First-principles data

We ran r²SCAN+rVV10 on Bi2O3-Al2O3-ZnO glass (molar ratio 55.8:21.2:23) (remark: a learned potential made the glass) and found that its dens. is 7.32 g cm⁻³.
We ran r²SCAN+rVV10 on SiO2-K2O-CaO glass (molar ratio 67:11.7:21.2) (remark: a learned potential made the glass; the cells have voids) and found that its minimum thermal conductivity at room temperature (Cahill-Pohl model) is 0.89 W/mK, its high-temperature k_min from the Cahill model is 0.99 W/mK, its compressional wave velocity is 5.17 km s⁻¹ and its shear wave speed is 2.96 km s⁻¹.
We ran HSE06 on a C interstitial defect (C_i) in In40O60 glass (averaged over sites) (remark: this method missed its lab check; a learned potential made the glass; only 1 of 5 sites gave a value) and found that its E_vert(-1→0) referenced to the valence band maximum is 1.49 eV and its vertical defect level below E_c, charge state -1 to 0 is 0.71 eV.
We ran r²SCAN+rVV10 on Bi2O3-Al2O3-SiO2 glass (molar ratio 62.7:19.1:18.2) (remark: a learned potential made the glass) and found that its harmonic heat capacity at 100 K is 0.141 kJ/(kg K), its harmonic heat capacity at 150 K is 0.191 kJ/(kg K), its harmonic heat capacity at 200 K is 0.228 kJ/(kg K), its harmonic heat capacity at 250 K is 0.257 kJ/(kg K), its harmonic heat capacity at room temperature is 0.278 kJ/(kg K) and its harmonic heat capacity at 400 K is 0.305 kJ/(kg K).
When glassy Fe45B30Co25 is calculated with r2SCAN (remark: a learned potential made the glass), the mass density ρ_m is 7.460 g cm⁻³, the ⟨CN⟩ is 11.815, the mean bond distance is 2.387 angstrom and the energy of formation from the elements is -0.031 eV per atom.
When C0.7H0.3 glass (density 2.425 g/cm³) is calculated with r²SCAN+rVV10 (remark: a learned potential made the glass; the glass is under strong stress), the P is 14.3 GPa.
We ran r2SCAN on glassy Fe75.8Si13B9Nb2Ag0.2 (remark: a learned potential made the glass) and found that its dens. is 7.09 g cm⁻³.
When Al0.45B0.39Si0.16O0.69N0.59 glass is calculated with r²SCAN+rVV10 (remark: a learned potential made the glass), the electronic contribution to the dielectric constant is 3.19 and the ε_s is 7.36.